Simulation summary

r²SCAN molecular dynamics predicts that one impact of a neutral 25 eV Ar atom on HfO₂(-111) (monoclinic, clean surface) (incident along the normal, aimed at a point 0.1 Å from the highest Hf atom, on a line that passes 1.69 Å from O at the top and 0.10 Å from Hf 0.9 Å below the top, slab at 0 K, depths below the host's highest atom, negative above it) (remark: one trajectory, not a mean) has a projectile kinetic energy at 39.4 fs of 9.56 eV, a projectile kinetic energy at 48.5 fs of 11.24 eV, a projectile kinetic energy at 57.3 fs of 11.44 eV and a projectile kinetic energy at 66.1 fs of 11.44 eV.